formula & system & functional & remark & result \\
\hline
Mo(110) with 0.9 F per nm² on its terrace & etch step *MoF2 + *F → MoF3(g) (the Mo is an adatom, and takes F from the terrace), 1.12 nm² cell & rev-vdW-DF2//r2SCAN+rVV10 & not checked against measurements; the open-shell product is less sure & E$_{rxn}$ to the isolated products 4.72 eV; product desorption energy from the most stable adsorption geometry found 4.28 eV \\
SiCl(ads) → Cl(ads) + Si(ads) on δ-Ni$_{2}$Si(100) (Ni-terminated, cell axes b < a < c) & - & optB88-vdW//rev-vdW-DF2 & not checked against measurements; the surface itself rearranges & ΔE$_{rxn}$ (species adsorbed separately) -0.17 eV \\